Calculated properties

| Crystal | System | Method | Remark | Classical barrier for electron capture at charge state +8 (configuration-coordinate diagram) [eV] |
|---|---|---|---|---|
| m-HfO$_{2}$ | S atom occupying an O lattice site (S$_\text{O}$), O site with 3 Hf ligands, mean bond length 2.08 Å, net spin moment 0 μB when the charge is +8 and 1 μB when it is +7 | DD-r2SCAN | it has rearranged away from the named sites; the same atoms are lower as another defect; one charge is never the lowest (negative U); an unsure charge correction; the carrier changes its orbital on the way; one vibration describes it poorly; from an extrapolated curve; such barriers missed their lab check, and real ones can be far lower | 0.03 |